Computed values

Compound & Symmetry & Case & Theory & Remark & Result \\
\hline
H₃SBr & R3m & neutral missing H atom, periodic cell with 35 atoms & r2SCAN+D3(BJ) & - & net magnetic moment of the simulation cell (spin only) 1 μB; largest local spin magnetic moment μ_spin 0.309 μB \\
K2SrNiN6O12 & Fm-3 & neutral N vacancy, 44-atom cell & PBEsol+U & - & net magnetic moment of the simulation cell (spin only) 5 μB; largest local spin magnetic moment μ_spin 1.574 μB \\
Ge3N4 & I41/amd & Fe substituting for Ge (4-fold site), 1 in 12 & mBJ & - & net magnetic moment of the simulation cell (spin only) 4 μB; largest local spin magnetic moment μ_spin 3.531 μB \\
CaGe₂O₅ & Pbam & substitutional Au impurity at the Ca site, on 1 of 4 sublattice sites & N12 & - & net magnetic moment of the simulation cell (spin only) 1 μB; largest local spin magnetic moment μ_spin 0.500 μB \\
MnFe3PdNi & Pm & Co substituting for Pd, 1 in 6 & GGA-PBEsol & doubtful: a reported test of magnetic order or of stability may not show what is said of it & net magnetic moment of the simulation cell (spin only) 32.91 μB; largest local spin magnetic moment μ_spin 2.465 μB \\
AlSb & - & substitutional Ag impurity at the Al site, on 1 of 27 sublattice sites & GGA-PBEsol & doubtful: the moment doesn't fit the electron count, so bands are partly filled on this k-mesh & net magnetic moment of the simulation cell (spin only) 0.749 μB; largest local spin magnetic moment μ_spin 0.062 μB \\
brownmillerite-type Ca₂Al₂O₅ & - & substitutional Se impurity at the Al site (4-fold site), on 1 of 8 sublattice sites & r²SCAN & - & net magnetic moment of the simulation cell (spin only) 1 μB; largest local spin magnetic moment μ_spin 0.226 μB \\
InGa₂Al₃P₆ & P3m1 & neutral missing In atom, periodic cell with 48 atoms & PBEsol+SOC & doubtful & net magnetic moment of the simulation cell (spin only) 1.011 μB \\
ilmenite-type ZnTiO₃ & - & substitutional vanadium impurity at the Zn site, 25% V substitution & vdW-DF-cx & - & net magnetic moment of the simulation cell (spin only) 2.998 μB; largest local spin magnetic moment μ_spin 2.056 μB \\
ZnN6 & C2 & neutral N vacancy (site 6 of 8), 42-atom cell & SCAN+rVV10 & - & net magnetic moment of the simulation cell (spin only) 1 μB; largest local spin magnetic moment μ_spin 0.295 μB \\
2H-WS₂ & - & substitutional Li impurity at the W site, on 1 of 8 sublattice sites & SCAN0 & doubtful & net magnetic moment of the simulation cell (spin only) 1 μB \\
Sc₂FePt & Fm3̄m & substitutional Ni impurity at the Fe site, on 1 of 8 sublattice sites & DFT-LDA & doubtful & net magnetic moment of the simulation cell (spin only) 0.001 μB; largest local spin magnetic moment μ_spin 0.000 μB \\
lithium niobate-type MgTiO₃ & - & substitutional Cr impurity at the Ti site, on 1 of 8 sublattice sites & MGGAC & - & net magnetic moment of the simulation cell (spin only) 2.003 μB \\
CoVS₃ & P2₁/m & neutral missing S atom (4-fold site), periodic cell with 30 atoms & DFT-LDA & - & net magnetic moment of the simulation cell (spin only) 0.015 μB; largest local spin magnetic moment μ_spin 0.010 μB \\
monoclinic LaTaO4 & P21/c & C substituting for O (site 3 of 4), 6.25% C & mBJ & - & net magnetic moment of the simulation cell (spin only) 2 μB; largest local spin magnetic moment μ_spin 0.770 μB \\
ordered In₀.₂₅Ga₀.₇₅N & Pmm2 & neutral missing Ga atom (site 1 of 2), periodic cell with 32 atoms & DFT-LDA & - & net magnetic moment of the simulation cell (spin only) 2.994 μB; largest local spin magnetic moment μ_spin 0.240 μB \\
FrScSe₂ & P6₃/mmc & substitutional Ra impurity at the Fr site, on 1 of 8 sublattice sites & r2SCAN+rVV10 & doubtful & net magnetic moment of the simulation cell (spin only) 0.333 μB; largest local spin magnetic moment μ_spin 0.029 μB \\
Ga4Al4Te3Se5 & P3m1 & P substituting for Se (site 2 of 5), 1 in 20 & r2SCAN+D3(BJ) & doubtful: the moment doesn't fit the electron count, so bands are partly filled on this k-mesh & net magnetic moment of the simulation cell (spin only) 0.778 μB; largest local spin magnetic moment μ_spin 0.158 μB \\
MgGa2SnN4 & I-42m & Bi substituting for Sn, 1 in 4 & r²SCAN & - & net magnetic moment of the simulation cell (spin only) 0.925 μB; largest local spin magnetic moment μ_spin 0.160 μB \\
SrNi₂ZnF₈ & Cmmm & substitutional O impurity at the F site (next to 2 Ni and 1 Zn), on 1 of 32 sublattice sites & r²SCAN & - & net magnetic moment of the simulation cell (spin only) 17 μB; largest local spin magnetic moment μ_spin 1.844 μB \\
CsScS₂ & R3m & neutral missing S atom (site 2 of 2), periodic cell with 28 atoms & r2SCAN+rVV10 & doubtful: the moment doesn't fit the electron count, so bands are partly filled on this k-mesh & net magnetic moment of the simulation cell (spin only) 1.069 μB; largest local spin magnetic moment μ_spin 0.079 μB \\
GaAl₇P₄As₄ & P1 & neutral missing P atom (site 1 of 4), periodic cell with 32 atoms & HSE & doubtful & net magnetic moment of the simulation cell (spin only) 0.000 μB; largest local spin magnetic moment μ_spin 0.000 μB \\
InAl4Sb5 & I-4m2 & neutral Sb vacancy (site 3 of 3), 30-atom cell & SOGGA & doubtful & net magnetic moment of the simulation cell (spin only) 0.499 μB; largest local spin magnetic moment μ_spin 0.029 μB \\
clinopyroxene MgGeO₃ & C2/c & substitutional P impurity at the O site (site 2 of 3), on 1 of 24 sublattice sites & r²SCAN & - & net magnetic moment of the simulation cell (spin only) 1 μB; largest local spin magnetic moment μ_spin 0.380 μB \\
mullite-type Bi₂Fe₄O₉ & - & substitutional Cl impurity at the O site (site 1 of 4), on 1 of 18 sublattice sites & r²SCAN & not the ground state & net magnetic moment of the simulation cell (spin only) 39 μB; largest local spin magnetic moment μ_spin 4.062 μB \\
kieserite-type H₂NiSeO₅ & - & neutral missing O atom (next to 2 H), periodic cell with 36 atoms & LDA+U & - & net magnetic moment of the simulation cell (spin only) 8 μB; largest local spin magnetic moment μ_spin 1.708 μB \\
AsOF & Cc & substitutional Ge impurity at the As site, on 1 of 12 sublattice sites & optB86b-vdW & - & net magnetic moment of the simulation cell (spin only) 1 μB \\
CdGa₂Se₂Te₂ & P1 & substitutional Ge impurity at the Ga site (site 1 of 2), on 1 of 10 sublattice sites & r2SCAN+D3(BJ)-ATM & - & net magnetic moment of the simulation cell (spin only) 1 μB; largest local spin magnetic moment μ_spin 0.140 μB \\
TlCoB₂O₆ & R3̄ & substitutional Ni impurity at the Co site, on 1 of 4 sublattice sites & LDA+U & doubtful: the cells may be in different spin or electronic states, so their differences needn't come from the stated change & net magnetic moment of the simulation cell (spin only) 13 μB; largest local spin magnetic moment μ_spin 3.115 μB \\
Mg2SiO4 & Cmc21 & Ga substituting for Si, 1 in 6 & LMBJ & - & net magnetic moment of the simulation cell (spin only) 1 μB; largest local spin magnetic moment μ_spin 0.297 μB \\
GaAl4P2As3 & R3m & Cd substituting for Ga, 1 in 4 & r²SCAN & doubtful: the moment doesn't fit the electron count, so bands are partly filled on this k-mesh & net magnetic moment of the simulation cell (spin only) 0.556 μB; largest local spin magnetic moment μ_spin 0.093 μB \\
wolframite-type ScNbO₄ & P2/c & substitutional Ta impurity at the Sc site, on 1 of 4 sublattice sites & LMBJ & - & net magnetic moment of the simulation cell (spin only) 2 μB; largest local spin magnetic moment μ_spin 0.817 μB \\